Calculated properties

[rev-vdW-DF2] dissociation of Al(N(CH3)2)3Cl* into Al(N(CH3)2)3* and Cl* on Al/Ir-terminated IrAl(110): Al-Cl distance in the transition state (breaking bond) = 2.73 Å, magnitude of the transition state's imaginary frequency (rigid slab) = 35 cm-1, net Bader charge on the adsorbate in the transition state = -0.27 e, zero-point correction to the forward barrier = -0.06 eV
[DFT-r2SCAN] diamond cubic Si [Fd-3m], B_i, charge -1, C1 but nearly Cs symmetry: mean distance from B to 2 Si neighbours (for the defect's B, 64-site cell, one k-point) = 1.964 Å, net spin moment = 0 μB
[a collision-limit estimate on ωB97M-V//PBE0-D3(BJ)] the gas-phase reaction [ZrCl4]2 → 2 ZrCl4 (remark: not checked against measurements): log10 of an upper bound on the high-pressure rate constant in s⁻¹ (200 °C) = 12.7
[r2SCAN + T-matrix and Boltzmann transport] zinc-blende GeSi [F-43m], N on Ge's site, ordered model, neutral, 1 unpaired electron, N relaxed off the site, 1e20 defects/cm³ (remark: this method missed its lab check; leaves out scattering by the defect's spin or reorientation; the real, disordered material conducts heat much less well): lattice thermal conductivity at 200 K = 64.2 W/(m K), lattice thermal conductivity at 400 K = 38.4 W/(m K), lattice thermal conductivity at 600 K = 29.3 W/(m K)
[ωB97M-V/SMD//B3LYP-D4 with no outer waters] aqueous conversion of [Fe(CH3S)(H2O)5]²⁺ (octahedral, sextet, ligand bound by 1 thiol S) to [Fe(CH3S)(H2O)6]²⁺ (pentagonal bipyramidal, sextet, ligand bound by 1 thiol S), balanced by liquid water; ligand, in any protonation state: methanethiolate (remark: not checked against measurements; a ligand is largely a radical, so the oxidation state is only formal): standard Gibbs energy change at 25 °C = 38.7 kJ/mol
[DFT-r2SCAN] WC [P-6m2], (0001) surface, WC-type structure, 17.0 Å slab, with a stepped cut in a cell of 5.82 × 5.82 Å at 60°, on one of the slab's two faces, for the W atom 1.41 Å below the outermost atom: Bader charge = 1.14 e, shortest W-C distance = 2.142 Å
[B2GP-PLYP-D3(BJ)//ωB97X-D3(BJ)] gas-phase dissociative ionization e⁻ + InH2(SiMe3) → InH(SiMe3)⁺ + H + 2 e⁻ (remark: not checked against measurements): thermochemical threshold energy at 0 K = 8.48 eV
[DFT-r2SCAN] TaP [I41md], isolated [100] wire in vacuum, 0.49 nm in diameter,, 4 atoms per repeat, as Ta2P2, in a competing spin state with moments of up to 0.08 μB that sum to 0.04 μB: relative energy per 4-atom cell (above its nonmagnetic state) = 0.00 eV